Simulation summary

crystal, space group, method, computed band gap [eV]
monoclinic Cu3S2Se2Si, C2, r2SCAN, 0.00
trigonal Ca3Cu2Mg2Sb4, P-3m1, HSE06, 0.62